Computed values

[RPBE] Σ5 (210)[001] symmetric tilt grain boundary in C11b WSi2 (remark: not checked against measurements): GB energy = 1.521 J m⁻²